First-principles data

According to DFT-PBEsol, Co1 Fe6 Pd1 (Amm2, No. 38) (in the unit cell of Fe6CoNi) has a DOS within ~0.2 eV of E_F of 0.864 states/eV per atom, a spin polarization ratio near the Fermi energy of -40.43 % and a maximum atom-resolved spin moment of 2.635 μ_B.